PBEsol predicts that Ni2PtMo (space group I4/mmm, #139) has a D(E) averaged from about 0.2 eV below to about 0.2 eV above E_F of 0.798 states/eV per atom, an average electron speed at the Fermi level of 3.476 10⁵ m/s, a Voigt–Reuss–Hill shear modulus of 105.6 GPa, a polycrystalline Young's modulus (Hill) of 280.3 GPa, an elastic stiffness constant C11 of 390.1 GPa and an elastic stiffness constant C12 of 226.4 GPa.

r2SCAN predicts that BaCaPt2Ga2 (space group P-3m1) has a D(E) averaged from about 0.2 eV below to about 0.2 eV above E_F of 0.496 states/eV per atom.